Simulation summary

1. the gas-phase ligand exchange ReF6 + SiH2Cl2 → ReHF5 + SiHCl2F: ωB97X-D3(BJ) Re–F interatomic distance for the bond that reacts in the first reactant 1.82 Å, Mayer bond order in reactant 1 of the Re–F bond involved in the reaction 1.07, net charge on the Re atom in reactant 1 by Hirshfeld partitioning 0.92 e, r(Si-H) for the reacting bond of reactant 2 1.47 Å, Mayer bond order of the second reactant's reacting silicon–hydrogen bond 0.94, Hirshfeld charge of the silicon atom in the second reactant 0.35 e